DFT results

| formula | system | method | remark | result |
|---|---|---|---|---|
| H interstitial defect near the Si$_{3}$N$_{4}$–GaN(1$\bar{1}$00) interface | 5.8 Å into the GaN from interface 2, bonded to 1 Ga + 1 N at charge +1, bonded to 3 Ga at charge -1 | TASK | one site in one model; one charge is only metastable; the H stays a proton, with its electrons on the stack's own atoms; the same calculation in HSE06 missed its lab check | transition level above valence band of GaN (+1/0) 3.29 eV |
| second transition state in the aqueous cleavage of the Si-O bond of Si(OH)3-OH by HF | 4 further explicit waters, etchant at 1 mol/L, associative path; at this point: H transfer | ωB97M-V/SMD//B3LYP-D4 | - | Si-O Wiberg bond order (bond to the leaving group) 0.48; intrinsic atomic orbital charge on the central Si 1.92 e; intrinsic atomic orbital charge on the leaving O -0.80 e |
| single Mo adatom on In-substituted Al(111) (In in 1/4 of the top layer) | - | RPBE | not checked against measurements; the adatom is metastable, as it's lower once it enters or rearranges the surface; functionals disagree on its spin; the added element's arrangement is assumed | hopping diffusion barrier in the easiest direction 0.763 eV; barrier for exchange with a surface atom 0.764 eV |
| zinc-blende ZnS(110) at 1 ML H$_{2}$S (one per top Zn), a third of it split into SH and H | surface Zn atom (bonded to 3 S, and to Cl of the adsorbate; 2.1 Å below the adsorbate-free surface's top heavy atom) beside reacted HfCl4 (turned into Cl4H2HfS (with H2S from the slab, on S and Zn)), 0.82 nm⁻² coverage | r2SCAN+rVV10 | the surface is metastable, as it has a lower form; other products may be lower | shortest bond length Zn-S 2.28 Å; longest bond length Zn-S 2.33 Å; bond length Zn-Cl (to the adsorbate) 2.44 Å |
| clean AlAs(001)-c(4×4)β surface | reaction PH2C(CH3)3(g) → PHC(CH3)3* + H* (dissociative adsorption) at the two atoms of one dimer (bare As and bare As), centre dimer within its dimer block, A = 1.28 nm² | r2SCAN+rVV10 | other bonds change too | length of the new P-As bond in the product 2.40 Å; length of the new H-As bond in the product 1.52 Å |
| Si0.5Ge0.5(100), with OH on each dimer's Si and H on its Ge, on alternate sides of the row | surface Si atom (bonded to Si and 2 Ge, and to Si of the adsorbate; 1.6 Å below the adsorbate-free surface's top heavy atom) beside reacted Si2H6 (split into SiH3 (on Si) and H4OSi (with OH from the slab, with no bond to the surface)), coverage 0.82 per nm² | r2SCAN ΔSCF on r2SCAN+rVV10 geometries | its lab check passed, but had no case like this; one random arrangement of the alloy; other products may be lower | core-level Si 2p3/2 binding energy (from the vacuum level of the adsorbate-free surface, calibrated to one measured line) 103.67 eV; core-level Si 2p3/2 binding-energy shift (relative to the substrate's own line) 0.04 eV; initial-state part of the Si 2p3/2 shift (relative to the substrate's own line) -0.08 eV; final-state (screening) part of the Si 2p3/2 shift (relative to the substrate's own line) 0.12 eV |
| [Co(NH$_{2}$OH)$_{3}$(H$_{2}$O)$_{3}$]²⁺(aq) | octahedral, quartet, ligand bound by 1 O on N and 2 amine N, protonated at O on N ×2 and amine N; ligand, in any protonation state: hydroxylamine | ωB97M-V/SMD//B3LYP-D4 with no outer waters | - | HOMO energy -9.827 eV; LUMO energy (may be a diffuse state) 0.482 eV; continuum solvation energy -866.8 kJ/mol; dipole moment (about the center of mass) 7.29 D |
| initially bare InP(110), after adsorbing 8.2 O per nm² | 1.47 nm² cell | r2SCAN+rVV10 | a rebuilt layer, which a real surface needn't reach | mean Bader charge (added O bonded to 1 In and 1 P, with at least one of those over 0.6 Å above it) -1.52 e; mean O-P bond length (added O bonded to 1 In and 1 P, with at least one of those over 0.6 Å above it) 1.528 Å; mean O-In bond length (added O bonded to 1 In and 1 P, with at least one of those over 0.6 Å above it) 2.226 Å |